formula	symmetry	system	theory	remark	calculated band gap [eV]
ordered Si0.5Sn0.5	F-43m, No. 216	under uniaxial strain of +1% in the [111] direction	revPBE	doubtful: the gap is so narrow that the bands may be crossed or inverted	0.1
Mn3TlTe3	P63/m, No. 176	-	HSE	-	0.0